Zr3FeSe6 (zirconium iron selenide) (R-3) by HSE06 => calculated bandgap energy 0.00 eV
CrW2S4Se2 (P3m1) by HSE06 (remark: doubtful: it includes the strain energy of another functional's geometry) => E_form -0.62 eV atom⁻¹
Co4Ga (I4/m), spins ferromagnetic by LDA => total magnetic moment per atom 0.99 μ_B/atom
ordered Hf0.5Zr0.5Ni2 (F-43m) by PBEsol => cell volume per atom 13.4 Å^3/atom
ordered Mg0.2Zn0.8O (Immm) by PBEsol => effective mass of electrons 0.21 m_e
Mg3Y3Au2Cu (P-62m), -2.4% biaxial strain in the (11-20) plane by r2SCAN => lattice constant a 7.501 Å, length of lattice vector c 3.910 Å, theoretical density 6.779 g/cc, average nearest-neighbor distance 2.825 Å, distance from copper to the closest atom in its first coordination shell 2.656 Å, distance from Cu to its farthest first-shell neighbor 2.697 Å
SbSeBr (P6_3mc) by DD-r2SCANH => calculated bandgap energy 1.47 eV [experiment: SbSeBr (Pnma): band gap 1.92 eV (single crystal, photoconductivity spectrum)]
Ru4Pd4Ni (I4/mmm) by MACE-MPA-0 (machine-learned potential) => lowest optical phonon frequency at Γ (imaginary shown as negative) 94.36 cm⁻¹
ZrCu3S4 (zirconium copper sulfide) (P-43m), ε_biax = -1% in the (001) plane by r2SCAN => cell volume per atom 21.0 Å^3/atom
rock-salt HfC (Fm-3m) by AM05 => cell volume per atom 12.2 Å^3/atom
C12H14Cl2N2O8 (P-1), at 1.5 gigapascals by HISS => calculated min. direct gap 5.247 eV
TiMoHfO9 (P4mm) by r2SCAN => theoretical density 4.284 g/cc, average nearest-neighbor distance 1.905 Å, lattice constant a 3.911 Å, length of lattice vector c 11.82 Å, avg. NN distance at the Hf site (6 neighbors) 2.052 Å
Hg3Zn3S4Se2 (P3m1), -0.75% uniaxial strain along [11-20] by HSE06 => lattice constant a 4.064 Å, length of lattice vector c 20.18 Å, theoretical density 6.269 g/cc, average nearest-neighbor distance 2.455 Å, distance from zinc to the closest atom in its first coordination shell 2.335 Å, distance from Zn to its farthest first-shell neighbor 2.481 Å
WMoS2Se2 (P3m1) by r2SCAN+D3(BJ) => cell volume per atom 19.1 Å^3/atom
GaAl4As4Sb (Imm2) by PBEsol => hole conductivity effective mass (directional harmonic mean) 0.206 m_e, Hill shear modulus 37.33 GPa, Young's modulus (Voigt–Reuss–Hill average) 94.55 GPa, polycrystalline Poisson's ratio ν (Hill average) 0.266, Vickers hardness (empirical model) 5.637 GPa
C10H12N2O8S2 (P-1), at 1 gigapascals by r2SCANh => calculated min. direct gap 4.927 eV
Ru2CoPt4Ag (P4/mmm) by PET-OMat-S (machine-learned potential) => Hill shear modulus 87.21 GPa, Young's modulus (Voigt–Reuss–Hill average) 230.0 GPa, c11 289.4 GPa, c12 187.4 GPa, c13 161.6 GPa, c33 304.9 GPa
Sr4Hf3O10 (strontium hafnium oxide) (I4/mmm), biaxially strained by +1% in the (110) plane, cell otherwise fixed by HSE06 => calculated bandgap energy 5.22 eV
Pd2BiTe (palladium bismuth telluride) (P-6m2), +1.2% strain applied along the [1-100] axis by BLYP => electronic DOS in a window of about ±0.2 eV centered on the Fermi energy 0.509 states/eV per atom, mean carrier speed at the Fermi energy 5.855 10⁵ m/s
SnCd2Cu4SiS2Se6 (Cm), +3% strain applied along the [001] axis by HSE06 => calculated bandgap energy 1.14 eV
RbFeAlF6 (rubidium iron aluminum fluoride) (Imma) by PBE+U => lattice constant a 7.229 Å, length of lattice vector b 7.256 Å, length of lattice vector c 10.26 Å
Cd6TeS5 (P31m) by r2SCAN => Hill shear modulus 16.22 GPa, Young's modulus (Voigt–Reuss–Hill average) 44.41 GPa, c11 79.25 GPa, c12 47.91 GPa, c13 41.46 GPa
Ag3CuS2 (silver copper sulfide) (I4_1/a), ε_biax = +0.8% in the (001) plane by DD-r2SCANH => calculated min. direct gap 2.006 eV, median photon energy hν for optical transitions 4.895 eV [experiment: unstrained Ag3CuS2 (tetragonal, I41/amd): band gap 1.05 eV (298 K, direct, approximate value)]
C4Cl3CoO4Ge (R3) by PET-OMat-S+D3(BJ) (machine-learned potential) => c44 3.27 GPa, polycrystalline Poisson's ratio ν (Hill average) 0.287
FeNb2S6 (iron niobium sulfide) (Cm), +1.6% strain applied along the [010] axis by HSE06+D3 (remark: doubtful) => effective mass of electrons 0.99 m_e
21R-SiC, strained +2.25% in shear between [1-100] and [11-20] by PET-MAD-S 1.6+D3(BJ) (machine-learned potential) => E_strain 2.730 meV per atom, tangential stress 3.877 GPa
Ca4Hf3O10 (calcium hafnium oxide) (I4/mmm), cell parameters taken from Sr4Hf3O10 by PBEsol => effective mass of electrons 0.46 m_e
Re3Se2Te4 (P-6m2) by vdW-DF2 (remark: doubtful: it includes the strain energy of another functional's geometry) => E_form 0.29 eV atom⁻¹
Sc2FeSn4Ge2 (scandium iron tin germanide) (I4/mmm) by r2SCAN => theoretical density 6.654 g/cc, average nearest-neighbor distance 2.657 Å, lattice constant a 4.456 Å, length of lattice vector c 19.25 Å, avg. NN distance at the Sn site (11 neighbors) 2.993 Å
Zn3Hg2Se4Te (R3m) by Stillinger-Weber (force field) (remark: without LO-TO splitting) => top zone-centre optical mode 317 cm⁻¹
Cu3NS4 (I-42m) by BEEF-vdW => electronic DOS in a window of about ±0.2 eV centered on the Fermi energy 0.386 states/eV per atom
Al6P3AsSb2 (P3m1) by PET-MAD-S 1.6 (machine-learned potential) => lowest optical phonon frequency at Γ (imaginary shown as negative) 40.63 cm⁻¹